Computed values

At the r2SCAN meta-GGA level, Sb$_\text{Ge}$ in a sheet of Ge$_{2}$PtSe$_{2}$Te$_{2}$ (1 out of 10) (remark: doubtful) shows a work function of 4.95 eV. According to mTASK, Rh$_\text{Mg}$ in MgSiO$_{3}$ post-perovskite (Cmcm) (1 out of 12) (remark: doubtful) has a calculated widest DOS gap near the Fermi level E$_{F}$ of 2.449 eV. As measured, undoped MgSiO3 (enstatite, Pbca) has a band gap of 8.8 eV (300 K, normal-incidence specular reflectance). At the r2SCAN meta-GGA level, the (110) surface of LiMgPtSb (F-43m) (6.9 Å film) shows a mean nearest-neighbour distance of 2.679 Å, a distance between the top and bottom atomic planes of the slab of 7.555 Å and a shortest nearest-neighbor distance of 2.630 Å. At the PET-OMat-S (machine-learned potential) level, Cu substituting for Pd in VPd2Ag (P4/mmm) (1 in 16) shows a ΔE$_{sub}$ of 0.60 eV. According to mBEEF, a neutral Al vacancy (site 2 of 3) in InAl3B2P6 (P3m1) (36-atom cell, from the pure elements) (remark: doubtful: it includes the strain energy of another functional's geometry) has an E$_{f}$ of 4.82 eV. According to HSE12s, YbHg (Pm-3m) has a near-Fermi-level density of states (DOS, window half-width ≈ 0.4 eV) of 0.444 states/eV per atom. According to HSE06 hybrid DFT, a (100) film of Fe3Pt (about 7 Å thick) has a work function of 4.43 eV. According to HSE06 hybrid DFT, Cs2HgClBr3 (Immm) has a calculated widest DOS gap near the Fermi level E$_{F}$ of 2.195 eV and a calculated E$_{LUMO}$ − E$_{HOMO}$ of 2.195 eV. According to r2SCAN meta-GGA, Sn$_\text{Al}$ in Hf$_{3}$Rh$_{2}$CuGaAl$_{2}$ (Cm) (1 out of 6) (remark: doubtful: the average over energy may be far from the value at the Fermi level itself, and can even change the other way) has a near-Fermi-level density of states (DOS, window half-width ≈ 0.4 eV) of 0.316 states/eV per atom. At the r2SCAN+SOC level, neutral Nb$_\text{Hf}$ (site 1 of 2) in Hf$_{3}$NbTi$_{2}$C$_{6}$ (C2/m) (24-atom supercell) shows a near-Fermi-level density of states (DOS, window half-width ≈ 0.4 eV) of 0.221 states/eV per atom. According to r2SCAN meta-GGA, neutral V$_\text{Cu}$ (site 1 of 3) in Au$_{3}$Cu$_{5}$ (Cmmm) (32-atom supercell) has an average nearest-neighbor outward relaxation at the defect site of -0.002 Å and a largest displacement magnitude among host-lattice atoms of 0.059 Å. At the r2SCAN meta-GGA level, Mn$_\text{Ni}$ in LaNi$_{2}$Ag$_{3}$ (P6/mmm) (1 out of 12) shows a near-Fermi-level density of states (DOS, window half-width ≈ 0.4 eV) of 0.528 states/eV per atom, a near-E$_{F}$ spin polarization of -6.29 %, a net spin magnetisation per cell of 4.481 μB and a maximum site-projected spin moment of 4.145 μB. At the HISS level, the (101) surface plane of Nb$_{2}$Rh (I4/mcm) (6.0 Å slab) shows a work function of 4.29 eV. According to r2SCAN meta-GGA, VZn$_{2}$CdGa$_{3}$ (C2/m) has a ρ$_{calc}$ of 7.184 g/cc, a mean nearest-neighbour distance of 2.643 Å, a unit cell dimension a of 9.414 Å, a unit-cell edge length b of 5.268 Å, a lattice parameter c of 5.661 Å and a β angle of the conventional unit cell of 124.0 degrees. At the DFT (PBEsol) level, the (11-20) surface plane of NiB$_{4}$ (R-3m) (8.7 Å slab) shows a near-Fermi-level density of states (DOS, window half-width ≈ 0.2 eV) of 0.214 states/eV per atom. At the HSE06 hybrid DFT level, Si$_\text{O}$ in LiNbO3-type ZnSnO$_{3}$ (R3c) (1 out of 24) (remark: doubtful: the cells may differ in a second way, such as a distortion that only some of them made, so their differences needn't come from the stated change) shows a mean dopant–neighbour distance over the 4 closest atoms of 2.239 Å. According to AM05, Hf$_\text{Sb}$ in Rb$_{3}$SbF$_{6}$ (R3) (1 out of 4) has a calculated widest DOS gap near the Fermi level E$_{F}$ of 4.279 eV and a calculated E$_{LUMO}$ − E$_{HOMO}$ of 0.000 eV. At the r2SCAN meta-GGA level, neutral Li$_\text{i}$ in AgS$_{2}$ (P2/c) (24-atom supercell, S-rich conditions) shows an E$_{f}$ of -1.78 eV. According to DFT (PBEsol), HfTa$_{5}$W$_{6}$ (Immm) has a near-Fermi-level density of states (DOS, window half-width ≈ 0.4 eV) of 0.861 states/eV per atom, an isotropic shear modulus μ (Hill approximation) of 74.25 GPa, a VRH Young's modulus of 202.5 GPa, a Poisson's ratio (Voigt–Reuss–Hill average) of 0.363, a v$_{L}$ (polycrystal) of 4.374 km/s and an isotropic aggregate V$_{S}$ of 2.026 km/s. At the r2SCAN+SOC level, Ta7NbC8 (P2/m) shows a near-Fermi-level density of states (DOS, window half-width ≈ 0.4 eV) of 0.307 states/eV per atom. According to DFT-LDA, the (101) surface plane of HfO$_{2}$ (P4$_{2}$/nmc) (11.7 Å slab) has an ionisation energy of 7.03 eV. According to vdW-DF, the (10-10) surface of TiNb2C (P63/mmc) (13.3 Å film) (remark: doubtful: it includes the strain energy of another functional's geometry) has a surface energy per unit area of 2.45 J m-2. According to DFT (PBEsol), the (11-20) surface plane of PdGaO$_{2}$ (R-3m) (7.3 Å slab) has a calculated E$_{gap}$ of 0.00 eV. At the r2SCAN meta-GGA level, CuSn$_{2}$GaO$_{4}$ (C2/m) shows a ΔH$_{f}$ of -1.35 eV per atom. According to HSE06 hybrid DFT, a neutral Ta vacancy (site 1 of 2) in HfTa2VC3 (R3m) (28-atom cell) has a near-Fermi-level density of states (DOS, window half-width ≈ 0.4 eV) of 0.301 states/eV per atom. At the DFT (PBEsol) level, neutral C$_\text{i}$ in ordered Hf$_{0.5}$Ti$_{0.5}$C (P4/nmm) (relative to the pure elements, supercell of 32 atoms) shows an E$_{f}$ of 2.62 eV. According to r2SCAN meta-GGA, Ti$_{5}$P$_{3}$ (P6$_{3}$/mcm) has a near-Fermi-level density of states (DOS, window half-width ≈ 0.4 eV) of 0.795 states/eV per atom. According to DFT (PBEsol), neutral V$_\text{N}$ (next to 1 Hf, 2 Nb and 3 Ti) in HfTi$_{5}$Nb$_{2}$N$_{8}$ (I4/mmm) (relative to the pure elements, supercell of 32 atoms) has an E$_{f}$ of 2.46 eV. According to DFT (PBEsol), Ru$_{2}$NiCu (P4/mmm) has a near-Fermi-level density of states (DOS, window half-width ≈ 0.4 eV) of 1.252 states/eV per atom. At the r2SCAN meta-GGA level, a (010) thin film of AgCo$_{2}$NiF$_{8}$ (≈10-Å-thick layer with the outermost F substituted by H, indices in the ordered crystal's lattice basis) shows a work function of 5.46 eV. According to HSE06 hybrid DFT, neutral Zr$_\text{V}$ in ZrVRh$_{6}$ (P4/mmm) (relative to the pure elements, supercell of 32 atoms) (remark: doubtful: it includes the strain energy of another functional's geometry) has an E$_{f}$ of -1.52 eV. According to r2SCAN+rVV10, the (10-11) surface plane of Co$_{3}$Cu$_{2}$ (R-3m) (8.5 Å slab) (remark: doubtful: it includes the strain energy of another functional's geometry) has a surface energy per unit area of 2.60 J m-2.